Co5NbNiTa (P4/mmm, No. 123), Cu_Co (next to 8 Co and 4 Nb), 1/20 substitution by r2SCAN+rVV10 -> DOS within ~0.4 eV of E_F 0.418 states/eV per atom, DOS spin polarization near E_F -61.06 %, total spin magnetic moment of the cell 8.795 μ_B, maximum atom-resolved spin moment 0.840 μ_B
FeNb6Sn (Pm-3, No. 200), Al_Fe, 1/4 substitution by DFT (PBEsol) (remark: doubtful) -> total spin magnetic moment of the cell 0.985 μ_B
In2NTi2 (R-3m, No. 166) by DFT (PBEsol) -> volume 16.1 Å3/atom
BaCa4Sr4 (I4/mmm, No. 139), K_Sr, 1/12 substitution by r2SCAN meta-GGA -> unit-cell parameter a 12.53 Å, unit-cell parameter c 5.913 Å, average distance from the dopant site to its 12 nearest neighbors 4.208 Å, change in average atomic volume 0.612 %
HfS4V (P-3m1, No. 164), Ga_V, 1/6 substitution by rVV10 -> DOS within ~0.4 eV of E_F 0.331 states/eV per atom, DOS spin polarization near E_F 82.78 %, total spin magnetic moment of the cell 4 μ_B, maximum atom-resolved spin moment 1.230 μ_B
FeV2W (Fm-3m, No. 225), Nb_V, 1/16 substitution by rev-vdW-DF2 (remark: doubtful: it includes the strain energy of another functional's geometry) -> ΔE_sub 0.55 eV
C4CrMo4Ta (P2/m, No. 10) by r2SCAN meta-GGA -> total magnetic moment per atom 0.16 μB per atom
Ba2BiPd4Sn3 (P-4m2, No. 115), Cd_Sn (4-fold site), 1/9 substitution by HSE06 hybrid DFT -> DOS within ~0.4 eV of E_F 0.391 states/eV per atom
(010)-oriented Cs2PbS4Zn2 surface (C2/m, No. 12), 4.0 Å thick by MACE-MPA-0 (machine-learned potential) -> surface energy γ 0.23 J m⁻²
(10-10)-oriented NbSiTi surface (P-62m, No. 189), 5.9 Å thick by r2SCAN meta-GGA -> work function 3.91 eV
(110)-oriented AgLa2Mg4Pt surface (Amm2, No. 38), 7.8 Å thick by r2SCAN meta-GGA -> surface energy γ 1.14 J m⁻²
Ba3Sr, (001)-cut slab, roughly 14 Å in thickness, a {110} face of the cubic parent, outermost barium substituted with calcium by DFT (PBEsol) -> mean distance to the closest neighbouring atom 3.874 Å, height difference Δz between the highest and lowest atoms 9.902 Å, shortest interatomic distance between a substituted site and the remainder of the film 3.804 Å
C5NbTa3Ti (Cm, No. 8), V_Ta^0 (site 3 of 3), vs. pure elements, 30 atoms/cell by MS0 (remark: doubtful: it includes the strain energy of another functional's geometry) -> defect formation enthalpy ΔH_f 4.42 eV
Zr5Sb3As (P63/mcm), Sn substituting for Sb, 1 in 12 by r2SCAN meta-GGA -> unit-cell parameter a 8.637 Å, unit-cell parameter c 5.939 Å, average distance from the dopant site to its 13 nearest neighbors 3.222 Å, change in average atomic volume 0.023 %
wolframite-type scandium tantalate, Mo_Ta, 1/4 substitution by BEEF-vdW -> calculated maximum bandgap in the neighbourhood of the Fermi energy 2.431 eV, calculated electronic gap between occupied and empty levels 0.188 eV
Sr2CaNbO6 (P21/c), neutral O vacancy (site 1 of 3), 40-atom cell, from the pure elements by BEEF-vdW (remark: doubtful: it includes the strain energy of another functional's geometry) -> defect formation enthalpy ΔH_f -0.36 eV